GaAs (F-43m), in biaxial tension in (111), equal strains in the plane, free along its normal
functional: r2SCAN meta-GGA
mean in-plane true stress σ<sub>∥</sub> (biaxial ε = 0.8%): 1.32 GPa
mean in-plane true stress σ<sub>∥</sub> (biaxial ε = 2%): 3.14 GPa
mean in-plane true stress σ<sub>∥</sub> (biaxial ε = 4%): 5.75 GPa
mean in-plane true stress σ<sub>∥</sub> (biaxial ε = 6%): 7.81 GPa
mean in-plane true stress σ<sub>∥</sub> (biaxial ε = 8%): 9.44 GPa
mean in-plane true stress σ<sub>∥</sub> (biaxial ε = 10%): 10.7 GPa

SiO2 on Si3N4 (model 2), Si atom (bonded to 1 O at 1.64 Å and 3 N at 1.74 to 1.81 Å; 0.9 Å into the amorphous Si3N4 from the interface) in a stack
functional: PBEsol ΔSCF on HSE06 geometries
remark: atoms' shifts narrowly missed their lab check; one small model of the interface; the frozen core made Si's shifts 12% too large in test molecules
Si 2p binding energy shift relative to the average inside the amorphous Si<sub>3</sub>N<sub>4</sub>: 0.95 eV
initial-state Si 2p core-level shift with respect to the average line position inside the a-Si<sub>3</sub>N<sub>4</sub>: 0.81 eV
Si 2p final-state shift vs. the mean BE inside the a-Si<sub>3</sub>N<sub>4</sub> layer: 0.14 eV

NH<sub>2</sub>⁻ + InF(NH<sub>2</sub>) fragmentation channel of gas-phase InF(NH<sub>2</sub>)<sub>2</sub>⁻
functional: ωB97M-V//ωB97X-D3(BJ)
remark: not checked against measurements
dissociation energy D_0: 3.30 eV

bare monoclinic HfO2(001), ordered monolayer of the amine C10H6F17N (R-NH2 → RNH2*, R = 1H,1H,2H,2H-perfluorodecyl), 3.79 molecules per nm², 1 per cell
functional: BEEF-vdW on rev-vdW-DF2 geometries
remark: this kind of calculation missed its lab check; such changes were mostly too negative
ΔΦ (vacuum level shift, no band bending): -1.51 eV